Simulation summary

HSE06 on r2SCAN geometries predicts that an O atom (bonded to 3 In; 2.97 Å from the defect) at an O vacancy holding two H (charge +2; as one H on metal and a hydroxyl; the missing O was bonded to 2 Ga and 1 Zn; nearest metals Ga at 2.0 Å, Zn at 2.1 Å, Ga at 2.5 Å, Ga at 3.1 Å and In at 3.4 Å) in InGaZnO₄ in the amorphous phase (remark: such values missed their lab check; a learned potential made the glass) has a ¹⁷O NMR quadrupolar coupling parameter C_Q of 5.68 MHz.